r²SCAN run on zirconium tantalum antimonide (ZrTaSb) in Pnma finished: shear modulus = 69 GPa, E = 178 GPa
r²SCAN run on lanthanum sulfide (La5S7) in C2/m finished: shear modulus = 30 GPa, E = 79 GPa
r²SCAN run on intermetallic Pt3Ag5 in R-3m finished: total magnetic moment per atom = 0.00 μB per atom
DD-RSH-CAM with spin-orbit coupling run on ZnAl2GeN4 in I-42m finished: computed energy by which the lowest direct gap exceeds the band gap with the DD-RSH-CAM functional = 0.00 eV
r2SCAN+rVV10 run on ordered K1.5Na0.5MoO4 in C2/c finished: K0 = 34 GPa
r2SCAN with the coupling to phonons run on zirconium titanium nitride (ZrTiN2) in P4/mmm finished: electronic heat capacity coefficient calculated with r2SCAN, after any correction for spin-orbit interaction = 8.03 mJ/(mol K²)
r2SCAN+rVV10 run on zirconium zinc germanide (ZrZn2Ge2) in P-3m1 finished: formation energy from the elements = -0.31 eV per atom
r²SCAN run on scandium bismuth oxide (Sc2BiO) in P4/nmm finished: lowest principal value of ρe-ph at 300 K from the r2SCAN functional = 28.79 micro-ohm cm
r²SCAN run on Pd4Cu5Sb in P-1, (10-2) surface finished: γ_surf = 1.31 J/m2
r²SCAN run on scandium zirconium rhodium silicide (ScZrRhSi2) in C2/m finished: shear modulus = 91 GPa, E = 228 GPa
HSE run on Zn2SnGeAs4 in I-4 finished: computed minimum direct energy gap = 0.88 eV
r2SCAN with the coupling to phonons run on Sc3SiS2 in Immm finished: electronic heat capacity coefficient calculated with r2SCAN, after any correction for spin-orbit interaction = 4.98 mJ/(mol K²)